potassium manganese oxide K₄Mn₃O₆ in P1̄
functional: r2SCAN
net magnetization: 0.00 μB per atom

palladium chromium oxide PdCrO₂ in C2/m, +3% axial strain along [010] at fixed cross-section
functional: HSE03
net magnetization: 0.00 μB per atom

RuCoNi2Al4 in R-3m, +1.6% biaxial strain in the (0001) plane
functional: PBE
net magnetization: 0.16 μB per atom

scandium cobalt indium nitride ScCo₆InN₂ in P4/mmm
functional: PBEsol
net magnetization: 0.53 μB per atom